[DFT-LDA] Mo2Sb3 (100) in No. 12, t_film = 11.8 Å: average DOS within approximately ±0.2 eV of the Fermi level = 0.542 states/eV per atom
[r²SCAN] Sr2Ca4La (11-20) in No. 156, t_film = 5.8 Å (remark: doubtful): average DOS within approximately ±0.2 eV of the Fermi level = 1.440 states/eV per atom
[r2SCAN+SOC] RuRh4Al5 (110) in No. 123, t_film = 8.4 Å: average DOS within approximately ±0.2 eV of the Fermi level = 0.473 states/eV per atom
[HISS] YPt2Ge in Pnma, (001) surface, 8.3 Å film (remark: doubtful): average DOS within approximately ±0.2 eV of the Fermi level = 0.308 states/eV per atom
[HSE] In2Sn5 (100) in No. 71, t_film = 6.7 Å (remark: doubtful): average DOS within approximately ±0.2 eV of the Fermi level = 0.375 states/eV per atom
[r2SCAN+rVV10] MgZr4Rh5 (101) in No. 123, t_film = 12.7 Å: average DOS within approximately ±0.2 eV of the Fermi level = 0.717 states/eV per atom
[BEEF-vdW] MoMn2B4 in Immm, (100) surface, 7.5 Å film: average DOS within approximately ±0.2 eV of the Fermi level = 0.451 states/eV per atom, electron spin polarization in an energy window around E_F = -11.43 %, maximum spin magnetic moment on a single atom = 2.668 μB
[vdW-DF-C09] AgCu2 in I4/mmm, (110) surface, 7.7 Å film: average DOS within approximately ±0.2 eV of the Fermi level = 0.315 states/eV per atom
[DFT-LDA] Mg6Ir2Ag (11-20) in No. 164, t_film = 4.5 Å: average DOS within approximately ±0.2 eV of the Fermi level = 0.340 states/eV per atom
[GGA-PBEsol] V4ZnGeC2 (11-20) in No. 187, t_film = 4.4 Å: average DOS within approximately ±0.2 eV of the Fermi level = 0.561 states/eV per atom
[HSE06+D3(BJ)] InAlTe3 in No. 160: average DOS within approximately ±0.2 eV of the Fermi level = 0.156 states/eV per atom
[WC] LaZn2As2, (10-11) film, about 10 Å thick (on the ordered crystal's own axes), with Li for the outermost Zn: average DOS within approximately ±0.2 eV of the Fermi level = 0.191 states/eV per atom
[rMS-RPBEl] Ti5CN4 in I4/mmm, (001) surface, 10.6 Å film: average DOS within approximately ±0.2 eV of the Fermi level = 0.502 states/eV per atom
[HSE] Sc3Pt2Al (100) in No. 71, t_film = 7.1 Å: average DOS within approximately ±0.2 eV of the Fermi level = 0.482 states/eV per atom
[GGA-PBEsol] SrLaAgIn, (110) surface slab, around 8 angstroms thick, outermost indium swapped out for gallium: average DOS within approximately ±0.2 eV of the Fermi level = 0.789 states/eV per atom
[vdW-DF] LaIrAl2 in R3m: average DOS within approximately ±0.2 eV of the Fermi level = 0.693 states/eV per atom, Fermi-surface average of v_F = 3.747 10⁵ m/s
[r2SCAN+D3(BJ)-ATM] PdGaAl (100) in No. 107, t_film = 6.7 Å: average DOS within approximately ±0.2 eV of the Fermi level = 0.392 states/eV per atom
[DFT-LDA] NbGa in I41/amd, (101) surface, 10.7 Å film: average DOS within approximately ±0.2 eV of the Fermi level = 0.580 states/eV per atom
[r2SCAN+SOC] TiPd2In in P63/mmc, (10-10) surface, 7.6 Å film: average DOS within approximately ±0.2 eV of the Fermi level = 0.608 states/eV per atom
[HISS] Hf2Zr3C5 (100) in No. 12, t_film = 9.5 Å: average DOS within approximately ±0.2 eV of the Fermi level = 0.284 states/eV per atom
[optB88-vdW] HfTa2Se6 in C2/m: average DOS within approximately ±0.2 eV of the Fermi level = 0.506 states/eV per atom
[r2SCAN+SOC] HfMoN2 in Pnma, (010) surface, 4.5 Å film: average DOS within approximately ±0.2 eV of the Fermi level = 0.505 states/eV per atom
[HSE] Ta2WTiC4, (100) surface slab, around 9 angstroms thick, outermost titanium swapped out for zirconium: average DOS within approximately ±0.2 eV of the Fermi level = 0.321 states/eV per atom
[r²SCAN] Zr3Fe2Rh, (110) surface slab, ~9 Å slab cut parallel to {110} of the cubic parent structure, with Ru occupying the outermost Fe sites: average DOS within approximately ±0.2 eV of the Fermi level = 0.581 states/eV per atom
[r2SCAN+rVV10] CaZnGe in No. 194: average DOS within approximately ±0.2 eV of the Fermi level = 0.188 states/eV per atom
[r²SCAN] MnFe3Ni (11-20) in No. 160, t_film = 8.5 Å: average DOS within approximately ±0.2 eV of the Fermi level = 0.794 states/eV per atom, electron spin polarization in an energy window around E_F = -46.70 %, maximum spin magnetic moment on a single atom = 3.888 μB
[AM05] LaZnSi (11-20) in No. 187, t_film = 4.2 Å: average DOS within approximately ±0.2 eV of the Fermi level = 1.004 states/eV per atom
[rVV10] WOF3 in No. 63, freestanding sheet, 1-layer: average DOS within approximately ±0.2 eV of the Fermi level = 0.884 states/eV per atom
[GGA-PBEsol] HfZr2Cr2N5 in No. 12: average DOS within approximately ±0.2 eV of the Fermi level = 0.393 states/eV per atom, electron spin polarization in an energy window around E_F = 3.24 %, Hill shear modulus = 140.3 GPa, polycrystalline Young's modulus (Hill) = 353.2 GPa, maximum spin magnetic moment on a single atom = 2.219 μB, Hill-averaged Poisson ratio = 0.259
[HSE] Ti6C5 (110) in No. 12, t_film = 13.1 Å: average DOS within approximately ±0.2 eV of the Fermi level = 0.320 states/eV per atom
[SG4] MgZr2As2 (100) in No. 127, t_film = 14.6 Å: average DOS within approximately ±0.2 eV of the Fermi level = 0.797 states/eV per atom
[GAM] Sc4Zn (101) in No. 139, t_film = 6.4 Å: average DOS within approximately ±0.2 eV of the Fermi level = 1.947 states/eV per atom